Calculated properties

According to r2SCAN, an O atom (bonded to 2 In and 2 Zn at 2.00 to 2.23 Å) in amorphous InGaZnO4 with a low mass density of 4.75 g cm⁻³ (pristine, quenched model 6) (remark: such values missed their lab check; a learned potential made the glass) has a quadrupole coupling C_Q of ¹⁷O of -2.55 MHz and a field-gradient asymmetry η of 0.40. At the r2SCAN level, an O atom (bonded to 1 Ga and 2 Zn at 1.82 to 1.99 Å) (the lower in coupling of 2 such) in amorphous ternary oxide containing gallium and zinc in a mole ratio of 2 to 1 (pristine, quenched model 1) (remark: such values missed their lab check; a learned potential made the glass) shows a quadrupole coupling C_Q of ¹⁷O of -4.08 MHz and a field-gradient asymmetry η of 0.86.